Simulation summary

Task: estimate the r²SCAN result for the He_{i} defect in Zn2Zr3O (space group P4132).
Answer: binding energy of an extra helium atom to the host lattice -2.64 eV, relaxation volume of one He interstitial 7.6 Å³ and change in total magnetic moment of the cell on adding one He atom -1.1 Bohr magnetons

Task: estimate the r²SCAN result for the He_{i} defect in Hf3BN2 (space group Immm).
Answer: binding energy of an extra helium atom to the host lattice -4.26 eV, relaxation volume of one He interstitial 6.1 Å³ and change in total magnetic moment of the cell on adding one He atom 0.00 Bohr magnetons

Q: What does r²SCAN give for the He_{i} defect in rock-salt yttrium monosulfide (space group Fm-3m) (remark: in a cell of 16 atoms)?
A: The binding energy of an extra helium atom to the host lattice is -1.81 eV and the relaxation volume of one He interstitial is 8.0 Å³.

Task: estimate the r²SCAN result for the He_{i} defect in VMgSi2O6 (space group C2/c).
Answer: binding energy of an extra helium atom to the host lattice -0.90 eV and relaxation volume of one He interstitial 4.9 Å³